Calculated properties

CdAlAsSe (R3m) by r2SCAN meta-GGA -> theoretical smallest direct gap 1.611 eV
CsSrAs (P4/nmm) by rSCAN -> theoretical smallest direct gap 1.520 eV
Li2TiF6 (P-31m), +2.25% shear strain between [0001] and [1-100] by optB88-vdW -> theoretical smallest direct gap 4.781 eV
BaSrZnTeO6 (F-43m) by GGA-PBEsol -> theoretical smallest direct gap 0.969 eV
RbSrIrH6 (F-43m), on the lattice of CsSrIrH6 by TPSS -> theoretical smallest direct gap 3.361 eV
Ga2AlP2As (P3m1), +2.4% biaxial strain parallel to (0001) by DSH -> theoretical smallest direct gap 1.990 eV
CdZn2S2Se (P3m1) by GW (G0W0 from HSE06) -> theoretical smallest direct gap 2.724 eV
GeSnO4 (Cmmm) by HSE06 hybrid DFT -> theoretical smallest direct gap 2.928 eV
Mg4SSe3 (Pm-3m), -1% uniaxial strain along [001] by DD-r2SCANH -> theoretical smallest direct gap 3.398 eV
LuSeF (P63/mmc) by DD-r2SCANH -> theoretical smallest direct gap 3.296 eV
NaHSe (Ama2) by RS-DDH -> theoretical smallest direct gap 4.990 eV
Bi2S2Se (R-3m), uniaxial ε_[1-100] = +1.6%, ε_⊥ = 0 by CAM-B3LYP -> theoretical smallest direct gap 4.205 eV